GGA-PBEsol run on SiGe (P-6m2) finished: incompressibility = 81 GPa